Simulation summary

wurtzite GaN with Zn on 8.33% of the cation sites and Zr on 8.33% of the cation sites, (0001) film at -2% biaxial strain, one quasi-random Ga40Zn4Zr4N48 cell, single domain / r2SCAN+rVV10 (remark: not checked against measurements) / e33: 0.86 C m⁻² / e31: -0.68 C m⁻² / e15: -0.43 C m⁻² / effective piezoelectric stress coefficient e31,f of a clamped film: -0.95 C m⁻²
Pca2_1 HfO2:(Y,Gd) with 6.25% Y and 6.25% Gd on the cation sublattice and 3.12% charge-compensating V_O on the O sublattice, stress-free, one quasi-random Hf28Y2Gd2O62 cell, single domain, axis 1 the long one and 3 along the polarization as counted from fluorite / PBEsol (remark: not checked against measurements) / e33: -0.76 C m⁻² / e31: -0.31 C m⁻² / e32: -1.05 C m⁻² / e15: 0.16 C m⁻² / e24: 0.67 C m⁻²